Simulation summary

| Crystal | Space group | System | Theory | Remark | Result |
|---|---|---|---|---|---|
| ZrNbN$_{2}$ | Pmma, no. 51 | - | PBEsol | - | electronic density of states near the Fermi level (within about 0.2 eV) 0.441 states/eV per atom; isotropic shear modulus μ (Hill approximation) 163.6 GPa; VRH-averaged elastic modulus E 414.8 GPa; Poisson's ratio (Voigt–Reuss–Hill average) 0.268; longitudinal wave velocity of the polycrystalline aggregate 8.055 km/s; v$_{t}$ (polycrystal) 4.537 km/s |
| BaCaN4 | C2 | - | WC | - | electronic density of states near the Fermi level (within about 0.2 eV) 0.467 states/eV per atom |
| PtNiSi2 | Pmc21 | - | PBEsol | - | electronic density of states near the Fermi level (within about 0.2 eV) 0.231 states/eV per atom |
| Mg$_{3}$ZnNi$_{2}$In$_{3}$ | P-62m, no. 189 | - | optB88-vdW | - | electronic density of states near the Fermi level (within about 0.2 eV) 0.282 states/eV per atom |
| TiTaMo6 | Amm2 | - | r2SCAN+SOC | - | electronic density of states near the Fermi level (within about 0.2 eV) 0.519 states/eV per atom |
| Cu3Au-type PdCu$_{3}$ | - | at 4.5 GPa | rSCAN | - | electronic density of states near the Fermi level (within about 0.2 eV) 0.358 states/eV per atom; average Fermi velocity 7.384 10⁵ m/s |
| Mg3Ca | P63/mmc | on the lattice of Mg3Y | SCAN+rVV10 | - | electronic density of states near the Fermi level (within about 0.2 eV) 0.574 states/eV per atom |
| TiMoSSe3 | P3m1 | - | GFN1-xTB (tight binding) | doubtful: it relaxed to a cell whose proportions differ from the given one's by over 8% | electronic density of states near the Fermi level (within about 0.2 eV) 0.635 states/eV per atom |
| Cr$_{2}$Mn$_{3}$Al | P4/mmm, no. 123 | at 20 GPa | optB88-vdW | - | electronic density of states near the Fermi level (within about 0.2 eV) 0.629 states/eV per atom |
| Cu$_{3}$Si | Pm-3m, no. 221 | - | r2SCAN+D3(BJ) | - | electronic density of states near the Fermi level (within about 0.2 eV) 0.266 states/eV per atom; average Fermi velocity 10.29 10⁵ m/s |
| BaAu$_{4}$ZnIn | I-4m2, no. 119 | - | HISS | - | electronic density of states near the Fermi level (within about 0.2 eV) 0.314 states/eV per atom |
| FeB-type LaSi | Pnma | - | r2SCAN+rVV10 | - | electronic density of states near the Fermi level (within about 0.2 eV) 0.807 states/eV per atom |
| CuSnPTe | R3m, no. 160 | - | HSE06 | - | electronic density of states near the Fermi level (within about 0.2 eV) 0.117 states/eV per atom |
| Pd$_{3}$Pt$_{3}$GeSi$_{2}$ | P-6, no. 174 | - | r2SCAN | - | electronic density of states near the Fermi level (within about 0.2 eV) 0.184 states/eV per atom |
| Mg2WCu3 | P4/mmm | on the lattice of Mg2WRh3 | PBEsol | - | electronic density of states near the Fermi level (within about 0.2 eV) 0.414 states/eV per atom; intraband plasma frequency ω$_{p}$ (isotropic average) 5.884 eV; unscreened plasma energy in the basal plane 6.533 eV; intraband plasma frequency ω$_{p}$ (E ∥ c) 4.303 eV; bulk resistivity × MFP, directional mean 10.09 10⁻¹⁶ Ω m²; product of resistivity and electron mean free path in the ab plane 8.648 10⁻¹⁶ Ω m² |
| NbPt | P4/nmm, no. 129 | on the lattice of WPt | PBEsol | - | electronic density of states near the Fermi level (within about 0.2 eV) 0.593 states/eV per atom; average Fermi velocity 5.180 10⁵ m/s; intraband plasma frequency ω$_{p}$ (isotropic average) 5.955 eV; unscreened plasma energy in the basal plane 6.323 eV; intraband plasma frequency ω$_{p}$ (E ∥ c) 5.142 eV; bulk resistivity × MFP, directional mean 8.638 10⁻¹⁶ Ω m² |
| PdNi$_{2}$Ga | P4/mmm, no. 123 | on the lattice of PdNi2Al | r2SCAN+rVV10 | - | electronic density of states near the Fermi level (within about 0.2 eV) 0.599 states/eV per atom; average Fermi velocity 3.186 10⁵ m/s; spin polarisation near the Fermi level -64.73 %; largest single-site spin moment (m$_{max}$) 0.471 μB |
| Zr$_{8}$Pd | I4/mmm, no. 139 | - | r2SCAN+SOC | - | electronic density of states near the Fermi level (within about 0.2 eV) 1.381 states/eV per atom |
| Zr$_{3}$NbC$_{4}$ | Cmmm, no. 65 | - | SCAN+rVV10 | - | electronic density of states near the Fermi level (within about 0.2 eV) 0.215 states/eV per atom |
| RuCuIn | P4/nmm, no. 129 | - | LDA | - | electronic density of states near the Fermi level (within about 0.2 eV) 0.631 states/eV per atom |
| BiCuO$_{4}$ | Cmmm, no. 65 | +0.5% biaxial strain in the (001) plane | r2SCAN | - | electronic density of states near the Fermi level (within about 0.2 eV) 0.380 states/eV per atom; ΔE vs. the undeformed cell 0.464 meV per atom; average in-plane stress (tensile positive) 1.210 GPa |
| YZn$_{2}$Ge | P4/mmm, no. 123 | +1.6% biaxial strain in the (001) plane | LDA | - | electronic density of states near the Fermi level (within about 0.2 eV) 0.278 states/eV per atom; average Fermi velocity 9.012 10⁵ m/s; ΔE vs. the undeformed cell 6.421 meV per atom; average in-plane stress (tensile positive) 3.463 GPa |
| Sc2IrCu | Fm-3m | - | vdW-DF-cx | - | electronic density of states near the Fermi level (within about 0.2 eV) 0.593 states/eV per atom; average Fermi velocity 4.853 10⁵ m/s |
| Sr$_{2}$Fe$_{2}$OS$_{2}$Cl$_{2}$ | I4/mmm, no. 139 | +1% uniaxial strain along [001] | optB86b-vdW | - | electronic density of states near the Fermi level (within about 0.2 eV) 0.402 states/eV per atom; spin polarisation near the Fermi level -77.08 %; largest single-site spin moment (m$_{max}$) 3.463 μB |
| MoIr | P4/mmm, no. 123 | - | LDA | - | electronic density of states near the Fermi level (within about 0.2 eV) 0.534 states/eV per atom; average Fermi velocity 7.191 10⁵ m/s |
| Mo$_{3}$Ru | Immm, no. 71 | on the lattice of Nb3Ru | r2SCAN+SOC | - | electronic density of states near the Fermi level (within about 0.2 eV) 0.987 states/eV per atom; average Fermi velocity 3.899 10⁵ m/s |
| ZnIr$_{2}$Sn$_{2}$ | P-3m1, no. 164 | on the lattice of MgIr2Sn2 | r2SCAN | - | electronic density of states near the Fermi level (within about 0.2 eV) 0.417 states/eV per atom; intraband plasma frequency ω$_{p}$ (isotropic average) 5.261 eV; unscreened plasma energy in the basal plane 5.824 eV; intraband plasma frequency ω$_{p}$ (E ∥ c) 3.896 eV; bulk resistivity × MFP, directional mean 12.69 10⁻¹⁶ Ω m²; product of resistivity and electron mean free path in the ab plane 10.25 10⁻¹⁶ Ω m² |
| half-Heusler MgPtSb | F-43m, no. 216 | -1% biaxial strain in the (110) plane | r2SCAN | - | electronic density of states near the Fermi level (within about 0.2 eV) 0.384 states/eV per atom; average Fermi velocity 8.521 10⁵ m/s; ΔE vs. the undeformed cell 2.180 meV per atom; average in-plane stress (tensile positive) -1.738 GPa |
| Ir | I4/mmm | - | SCAN | - | electronic density of states near the Fermi level (within about 0.2 eV) 0.984 states/eV per atom; average Fermi velocity 7.562 10⁵ m/s |
| InGa$_{3}$AsSb$_{3}$ | Cm, no. 8 | at 6 GPa | optB88-vdW | - | electronic density of states near the Fermi level (within about 0.2 eV) 0.365 states/eV per atom |
| MnNbAl | P6$_{3}$/mmc, no. 194 | on the lattice of TiNbAl | PBEsol | doubtful | electronic density of states near the Fermi level (within about 0.2 eV) 0.763 states/eV per atom |
| AlZn$_{3}$ | R-3m, no. 166 | - | r2SCAN+D3(BJ) | - | electronic density of states near the Fermi level (within about 0.2 eV) 0.272 states/eV per atom; average Fermi velocity 14.06 10⁵ m/s |